First-principles data

Calculations on initially bare Ge(100), with buckled dimers (p(2×2)), after adsorbing 7.8 I per nm² (1.28 nm² cell) with r2SCAN+rVV10 (remark: a rebuilt layer, which a real surface needn't reach; from a provisional projection) yield a mean I-Ge ICOHP (added I bonded to 1 Ge) of -4.82 eV and a mean I-Ge bond order ICOBI (added I bonded to 1 Ge) of 0.91.